Crystal & System & Functional & Remark & Electron barrier (interface that the polarization points away from) [eV] & Electron barrier (interface that the polarization points toward) [eV] & Hole barrier (interface that the polarization points away from) [eV] & Hole barrier (interface that the polarization points toward) [eV] \\
\hline
tetragonal P4mm BaTiO₃ (001) grown on a SrO-terminated SrRuO₃(001) bottom electrode and capped with a Pt(001) top electrode, in short circuit & 17 cation layers ending in TiO₂, cubic perovskite SrRuO₃ and fcc Pt coherently strained to the film, ideal abrupt interfaces, single-domain, P ↓ & RPBE on r2SCAN+rVV10 geometries & the same calculation in HSE06 missed its lab check; sensitive to spin; a band edge is near the Fermi level in r2SCAN+rVV10, so carriers may spill into the film & 0.29 & 0.04 & 1.61 & 1.86 \\
wurtzite Ga₀.₆₇Sc₀.₃₃N(0001) film sandwiched between N-terminated HfN(111) electrodes under short-circuit conditions & tFE = 8 cation layers, ordered alloy (minority-cation zigzag chains), B1-HfN strained to match the FE, single domain, abrupt electrode/FE interfaces & LDA on r2SCAN+rVV10 geometries & the same calculation in HSE06 missed its lab check; an electrode reconstructed & 2.58 & 1.16 & 0.44 & 1.85 \\
wurtzite Al₀.₆₇Sc₀.₃₃N(0001) film sandwiched between Ti-terminated TiN(111) electrodes under short-circuit conditions & 8 cation planes thick, ordered alloy with zigzag chains of the rarer cation, rock-salt TiN strained to fit the film, abrupt single-domain model, with Al in place of all the outermost cations at its top interface, polarized away from the top interface & r2SCAN+rVV10 & the same calculation in HSE06 missed its lab check; the electrode is strained by up to 5.6% & 0.71 & 1.81 & 2.78 & 1.69 \\
wurtzite Al₀.₆₇Sc₀.₃₃N(0001) capacitor with short-circuited W(110) electrodes & 8 cation planes thick, ordered alloy with zigzag chains of the rarer cation, bcc W strained to fit the film, abrupt single-domain model, with 1/3 N added for each outermost cation at its top interface, polarized away from the top interface & r2SCAN+rVV10 & the same calculation in HSE06 missed its lab check & 1.24 & 1.49 & 2.08 & 1.83 \\
a shorted capacitor of polar (Pca21) ZrO2 (001) between W(110) electrodes & 8 cation planes thick, bcc W strained to fit the film, abrupt single-domain model, polarization counted from cubic fluorite, with 1/2 O added and 1/2 H added for each outermost cation at its top interface, polarized away from the top interface & r2SCAN+rVV10 & the same calculation in HSE06 missed its lab check & 1.44 & 1.89 & 2.96 & 2.51 \\
short-circuited TaN(111)/Hf₀.₅Zr₀.₅O₂(001)/TaN(111) capacitor with a polar Pca2_1 film and Ta-terminated electrodes & 8 cation planes thick, ordered alloy, rock-salt TaN strained to fit the film, abrupt single-domain model, polarization counted from cubic fluorite, with 1/2 O removed and 1/2 N added for each outermost cation at its top interface, polarized away from the top interface & TASK on r2SCAN+rVV10 geometries & the same calculation in HSE06 missed its lab check; an electrode reconstructed & 1.63 & 2.21 & 3.72 & 3.15 \\
short-circuited Mo(110)/Pca2_1-ZrO₂(001)/Mo(110) heterostructure & 8 cation planes thick, bcc Mo strained to fit the film, abrupt single-domain model, polarization counted from cubic fluorite, with 1 O added for each outermost cation at its top interface, polarized away from the top interface & PBEsol on r2SCAN+rVV10 geometries & the same calculation in HSE06 missed its lab check & 1.38 & 1.16 & 2.46 & 2.69 \\
a shorted capacitor of wurtzite GaN (0001) between N-ended VN(111) electrodes & 8 cation planes thick, rock-salt VN strained to fit the film, abrupt single-domain model & spin-polarized r2SCAN+rVV10 on geometries relaxed without spin & the same calculation in HSE06 missed its lab check; an electrode reconstructed; sensitive to spin; in GaN, electron barriers came out too high and hole barriers too low & 0.92 & 1.15 & 1.41 & 1.18 \\
FE HfO₂(111) (Pca2_1) between (111)-oriented palladium plates with no voltage across them & film: 6 cation layers, single domain, electrodes: FCC Pd strained to film, interfaces: abrupt, polarization reference: cubic fluorite & PBEsol on r2SCAN+rVV10 geometries & the same calculation in HSE06 missed its lab check & 2.35 & 2.19 & 2.00 & 2.16 \\
a shorted capacitor of polar (Pca21) ZrO2 (001) between Zr-ended ZrB2(0001) electrodes & 8 cation planes thick, AlB2-type ZrB2 strained to fit the film, abrupt single-domain model, polarization counted from cubic fluorite & TASK on r2SCAN+rVV10 geometries & the same calculation in HSE06 missed its lab check; the film became distorted at an interface & 1.02 & 0.65 & 4.07 & 4.44 \\
a shorted capacitor of polar (Pca21) HfO2 (111) between Ru(0001) electrodes & 6 cation planes thick, hcp Ru strained to fit the film, abrupt single-domain model, polarization counted from cubic fluorite, with 1 O added for each outermost cation at its top interface, polarized toward the top interface & r2SCAN+rVV10 & the same calculation in HSE06 missed its lab check & 2.16 & 3.03 & 2.81 & 1.94 \\
wurtzite Al₀.₆₇Sc₀.₃₃N(0001) capacitor with short-circuited Pt(111) electrodes & 8 cation planes, zigzag-chain ordering, coherently strained fcc Pt, abrupt single-domain, Sc-substituted top interface (whole outermost cation layer), P away from the top interface & HSE06 band edges on the r2SCAN+rVV10 line-up & this method missed its lab check & 2.63 & 2.45 & 1.45 & 1.63 \\
short-circuited TiN(111)/Hf₀.₅Zr₀.₅O₂(001)/TiN(111) capacitor with a polar Pca2_1 film and Ti-terminated electrodes & 8 cation planes thick, ordered alloy, rock-salt TiN strained to fit the film, abrupt single-domain model, polarization counted from cubic fluorite, with 1/2 O removed and 1/2 N added for each outermost cation at its top interface, polarized toward the top interface & HSE06 band edges on the r2SCAN+rVV10 line-up & this method missed its lab check; the film became distorted at an interface & 1.42 & 0.96 & 4.33 & 4.79 \\
a shorted capacitor of polar (Pca21) Hf0.5Zr0.5O2 (111) between Ru(0001) electrodes & 6 cation planes thick, ordered alloy, hcp Ru strained to fit the film, abrupt single-domain model, polarization counted from cubic fluorite, with Al in place of the metal of the electrode's first plane at its top interface, polarized toward the top interface & r2SCAN+rVV10 & the same calculation in HSE06 missed its lab check & 1.72 & 1.40 & 2.85 & 3.17 \\
short-circuited capacitor of tetragonal P4mm PbZr₀.₅Ti₀.₅O₃(001) with Ni-terminated NiAl(001) electrodes & 16 cation planes thick, ending in (Zr,Ti)O2 below and PbO above, ordered alloy, CsCl-type NiAl strained to fit the film, abrupt single-domain model, polarized toward the top interface & r2SCAN+rVV10 & the same calculation in HSE06 missed its lab check & 1.39 & 0.73 & 1.42 & 2.09 \\
a shorted capacitor of polar (Pca21) ZrO2 (001) between N-ended TiN(111) electrodes & 8 cation planes thick, rock-salt TiN strained to fit the film, abrupt single-domain model, polarization counted from cubic fluorite & LDA on r2SCAN+rVV10 geometries & the same calculation in HSE06 missed its lab check; an electrode reconstructed & 2.04 & 3.57 & 1.80 & 0.27 \\
wurtzite AlN(0001) capacitor with short-circuited Pt(111) electrodes & 8 cation planes thick, fcc Pt strained to fit the film, abrupt single-domain model, with 1 N removed and 1 O added for each outermost cation at its top interface, polarized toward the top interface & RPBE on r2SCAN+rVV10 geometries & the same calculation in HSE06 missed its lab check; an electrode reconstructed & 2.95 & 0.55 & 1.30 & 3.70 \\
wurtzite Zn₀.₆₇Mg₀.₃₃O(0001) film sandwiched between Al-terminated IrAl(001) electrodes under short-circuit conditions & 8 cation monolayers (ML), ordered zigzag-chain arrangement of the rarer cation, CsCl-type IrAl lattice-matched to the film by strain, one domain & r2SCAN+rVV10 & the same calculation in HSE06 missed its lab check; the electrode is strained by up to 6.2%; an interface reacted; a band edge is near the Fermi level in r2SCAN+rVV10, so carriers may spill into the film & -0.83 & -0.17 & 2.96 & 2.29 \\
shorted PbTiO₃-based FeCAP (P4mm phase, (001) orientation) with Au(001) electrodes & 17-cation-plane film with PbO termination, fcc Au electrodes coherently strained to the film, sharp interfaces, single domain & r2SCAN+rVV10 & the same calculation in HSE06 missed its lab check; the electrode is strained by up to 5.7% & 1.53 & 0.42 & 0.44 & 1.56 \\
short-circuited capacitor of tetragonal P4mm PbTiO₃(001) with Co-terminated CoAl(001) electrodes & film of 16 cation layers, bottom termination TiO₂, top termination PbO, CsCl-structure CoAl electrodes matched to the film lattice, ideal abrupt interfaces, single-domain, P directed toward the bottom interface & r2SCAN+rVV10 & the same calculation in HSE06 missed its lab check; sensitive to spin; carriers spilled into the film in r2SCAN+rVV10, so barriers and fields reflect a pinned band edge, not the interface & 0.58 & -0.35 & 1.42 & 2.35 \\
shorted PbTiO₃-based FeCAP (P4mm phase, (001) orientation) with Al(001) electrodes & 16 cation planes thick, ending in TiO₂ below and PbO above, fcc Al strained to fit the film, abrupt single-domain model, polarized toward the top interface & PBEsol on r2SCAN+rVV10 geometries & the same calculation in HSE06 missed its lab check; carriers spilled into the film in r2SCAN+rVV10, so barriers and fields reflect a pinned band edge, not the interface & -0.18 & 0.24 & 1.89 & 1.47 \\
wurtzite Al₀.₆₇Sc₀.₃₃N(0001) capacitor with short-circuited Mo(110) electrodes & 8 cation planes thick, ordered alloy with zigzag chains of the rarer cation, bcc Mo strained to fit the film, single domain, with In in place of all the outermost cations at its top interface, polarized toward the top interface & r2SCAN+rVV10 & the same calculation in HSE06 missed its lab check; an interface reacted & 0.88 & 1.11 & 2.36 & 2.14 \\
RuAl(110)/Pca2_1-Hf₀.₅Zr₀.₅O₂(001)/RuAl(110) heterostructure under short-circuit boundary conditions & 8 cation planes thick, ordered alloy, CsCl-type RuAl strained to fit the film, abrupt single-domain model, polarization counted from cubic fluorite, with 1 O removed for each outermost cation at its top interface, polarized away from the top interface & PBEsol with a finer k-mesh on r2SCAN+rVV10 geometries & the same calculation in HSE06 missed its lab check & 1.27 & 1.53 & 2.79 & 2.54 \\
short-circuited Mo(110)/Pca2_1-Hf₀.₅Zr₀.₅O₂(001)/Mo(110) heterostructure & 8 cation planes thick, ordered alloy, bcc Mo strained to fit the film, abrupt single-domain model, polarization counted from cubic fluorite, with Mg in place of all the outermost cations and 1 O removed for each outermost cation at its top interface, polarized toward the top interface & PBEsol on r2SCAN+rVV10 geometries & the same calculation in HSE06 missed its lab check; the film became distorted at an interface & 1.45 & 2.09 & 2.60 & 1.95 \\
wurtzite Ga₀.₆₇Sc₀.₃₃N(0001) capacitor with short-circuited Pd(111) electrodes & MFM stack with abrupt interfaces, single-domain FE of 8 cation layers, lower-fraction cation in ordered zigzag chains, FCC palladium strained to the FE lattice & r2SCAN+rVV10 & the same calculation in HSE06 missed its lab check & 2.26 & 2.11 & 1.22 & 1.37 \\
a shorted capacitor of tetragonal (P4mm) PbTiO3 (001) between Pt(001) electrodes & 17 cation planes thick, ending in TiO2, fcc Pt strained to fit the film, abrupt single-domain model, with Al in place of all the outermost cations at its top interface, polarized toward the top interface, reached by spontaneous reversal from the opposite polarity & RPBE on r2SCAN+rVV10 geometries & the same calculation in HSE06 missed its lab check; carriers spilled into the film in r2SCAN+rVV10, so barriers and fields reflect a pinned band edge, not the interface & 0.56 & -0.13 & 1.17 & 1.86 \\
shorted KNbO₃-based FeCAP (P4mm phase, (001) orientation) with Au(001) electrodes & 16 cation planes thick, ending in NbO₂ below and KO above, fcc Au strained to fit the film, abrupt single-domain model, polarized toward the top interface & r2SCAN+rVV10 & the same calculation in HSE06 missed its lab check; sensitive to the k-mesh; a band edge is near the Fermi level in r2SCAN+rVV10, so carriers may spill into the film & 0.15 & 1.32 & 1.84 & 0.67 \\
a shorted capacitor of polar (Pca21) Hf0.5Zr0.5O2 (001) between O-ended RuO2(100) electrodes & 8 cation planes thick, ordered alloy, rutile RuO2 strained to fit the film, abrupt single-domain model, polarization counted from cubic fluorite, with 1/2 O added for each outermost cation at its top interface, polarized toward the top interface & LDA on r2SCAN+rVV10 geometries & the same calculation in HSE06 missed its lab check & 3.09 & 3.52 & 0.94 & 0.50 \\
shorted BaTiO₃-based FeCAP (P4mm phase, (001) orientation) with Al(001) electrodes & 16 cation planes thick, ending in TiO2 below and BaO above, fcc Al strained to fit the film, started as one domain, polarized toward the top interface, polarity named as it started & RPBE on r2SCAN+rVV10 geometries & the same calculation in HSE06 missed its lab check; the film split into two opposed domains, so its polarization and field are only means; an electrode reconstructed; carriers spilled into the film in r2SCAN+rVV10, so barriers and fields reflect a pinned band edge, not the interface; rough, as the potential in the film isn't linear & -0.21 & -0.59 & 2.04 & 2.42 \\
short-circuited TiN(111)/HfO₂(001)/TiN(111) capacitor with a polar Pca2_1 film and Ti-terminated electrodes & 8 cation planes thick, rock-salt TiN strained to fit the film, abrupt single-domain model, polarization counted from cubic fluorite, with 1/2 O removed for each outermost cation at its top interface, polarized away from the top interface & spin-polarized r2SCAN+rVV10 on geometries relaxed without spin & the same calculation in HSE06 missed its lab check & 1.20 & 1.26 & 3.76 & 3.71 \\
FE Hf₀.₅Zr₀.₅O₂(111) (Pca2_1) between (111)-oriented rhodium plates with no voltage across them & 6 cation planes thick, ordered alloy, fcc Rh strained to fit the film, abrupt single-domain model, polarization counted from cubic fluorite, with 1/2 O added for each outermost cation at its top interface, polarized away from the top interface & RPBE on r2SCAN+rVV10 geometries & the same calculation in HSE06 missed its lab check & 2.37 & 2.00 & 1.74 & 2.11 \\
FE Hf₀.₅Zr₀.₅O₂(111) (Pca2_1) between (111)-oriented platinum plates with no voltage across them & 6 cation planes thick, ordered alloy, fcc Pt strained to fit the film, abrupt single-domain model, polarization counted from cubic fluorite, with Y in place of all the outermost cations and 1/2 O removed for each outermost cation at its top interface, polarized toward the top interface & r2SCAN+rVV10 & the same calculation in HSE06 missed its lab check; an electrode reconstructed & 2.36 & 2.71 & 2.17 & 1.82 \\